Computed values

crystal & system & functional & remark & shortest N–H bond length [Å] & N-H bond length (max) [Å] & bond length d(N-Hf) [Å] \\
\hline
aminated m-HfO$_{2}$(001) with 3.8 bridging NH$_{2}$/nm² and 3.8 bridging OH/nm² & surface N atom (bonded to 3 H and Hf; 1.0 Å above the adsorbate-free surface's top heavy atom) beside reacted H2O (split into OH (on Hf) and H (on N)), at a coverage of 0.95/nm² & r²SCAN+rVV10 & the surface is metastable, as it has a lower form; other products may be lower & 1.01 & 1.02 & 2.40 \\